Simulation summary

At the DFT-r2SCAN level, an O atom (bonded to 4 Zn; 3.06 Å from the defect) at an O vacancy holding one H (charge -1; as H on metal; the missing O was bonded to 4 Zn; nearest metals Zn at 1.6 Å, Zn at 1.8 Å, Zn at 1.8 Å, Zn at 2.5 Å and Zn at 3.4 Å) in a-GaZnO (Ga:Zn = 1:5) (remark: not checked against measurements; a learned potential made the glass; metals trap two of the electrons, and in HSE06 such forms are almost never as stable as charge +1; without the cell's charged background, about 0.2 eV higher per unit of positive charge; with the core hole its sign may differ) shows an initial-state O 1s binding-energy shift (relative to its element's mean in the defect-free film) of 0.24 eV and an initial-state O 1s binding-energy shift (relative to the same atom without the defect) of -0.03 eV.
At the DFT-r2SCAN level, an O atom (bonded to 3 In and 1 Zn; 3.55 Å from the defect) at an O vacancy (charge +2; the missing O was bonded to 4 In; nearest metals In at 2.2 Å, In at 2.4 Å, In at 2.5 Å, In at 2.8 Å and Zn at 3.3 Å) in amorphous 3:1:1 indium-gallium-zinc oxide (remark: not checked against measurements; a learned potential made the glass; includes a lasting rearrangement of the glass; without the cell's charged background, about 0.2 eV higher per unit of positive charge; with the core hole its sign may differ) shows an initial-state O 1s binding-energy shift (relative to its element's mean in the defect-free film) of 0.14 eV and an initial-state O 1s binding-energy shift (relative to the same atom without the defect) of 0.06 eV.
At the DFT-r2SCAN level, an O atom (bonded to 3 Ga; 3.07 Å from the defect) at an O vacancy with two H 4.0 and 5.8 Å away (charge +2; as one H on metal and a hydroxyl; the missing O was bonded to 3 Ga; the metals nearest to the vacant site are Ga at 2.1 Å, Ga at 2.2 Å, Ga at 2.6 Å, Ga at 2.8 Å and Ga at 3.0 Å) in a-InGaO (In:Ga = 1:5) (remark: not checked against measurements; a learned potential made the glass; includes a lasting rearrangement of the glass; without the cell's charged background, about 0.2 eV higher per unit of positive charge; with the core hole its sign may differ) shows an initial-state O 1s binding-energy shift (relative to its element's mean in the defect-free film) of 0.31 eV and an initial-state O 1s binding-energy shift (relative to the same atom without the defect) of -0.21 eV.
According to DFT-r2SCAN, an O atom (bonded to 2 In and 1 Zn; 3.13 Å from the defect) at an O vacancy (charge 0; the missing O was bonded to 1 In, 1 Ga and 1 Zn; nearest metals Ga at 1.7 Å, Zn at 1.8 Å, Zn at 2.6 Å, In at 2.9 Å and Ga at 3.7 Å) in amorphous 2:1:2 indium-gallium-zinc oxide (remark: not checked against measurements; a learned potential made the glass; with the core hole its sign may differ) has an initial-state O 1s binding-energy shift (relative to its element's mean in the defect-free film) of -0.46 eV and an initial-state O 1s binding-energy shift (relative to the same atom without the defect) of -0.17 eV.